Calculated properties

At the TPSS level, a Li dopant on an Ag site in rock salt silver monochloride (1 in 16) (remark: doubtful: it includes the strain energy of another functional's geometry) shows an energy of substitution of -2.89 eV.

At the AM05 level, ordered Sn$_{0.2}$Si$_{0.3}$Ge$_{0.5}$ (Imm2) shows a heat of formation of 0.06 eV/atom.

According to PBE+D3(BJ), a neutral Cd vacancy (site 2 of 2) in Cd$_{2}$HgSe$_{3}$ (P3m1) (24-atom cell, from the pure elements) (remark: doubtful: it includes the strain energy of another functional's geometry) has a formation energy E$_{f}$ of 3.05 eV.

According to DFT-PBEsol, the (0 0 1) face of B11 ZrAg (6.5 Å film) has a DOS within ~0.2 eV of E$_{F}$ of 2.056 states/eV per atom.

At the DFT-PBEsol level, a Sn dopant on an As site (site 3 of 6) in InGa$_{5}$As$_{6}$ (Pm) (8.33% Sn) (remark: doubtful) shows a total magnetic moment per cell of 0.160 μB and a maximum site-projected spin moment of 0.017 μB.

At the DFT-r2SCAN level, Ca$_{2}$Sc$_{2}$CP$_{2}$ (P$\bar{6}$m2) shows a DOS within ~0.4 eV of E$_{F}$ of 0.123 states/eV per atom.

According to DFT-PBE, a sheet of In2GaS3 has an E$_{vac}$ − E$_{VBM}$ of 6.29 eV.

At the DFT-PBEsol level, the (1 0 0) face of MgNiF$_{4}$ (Cmmm) (6.6 Å film) shows a maximum site-projected spin moment of 1.720 μB.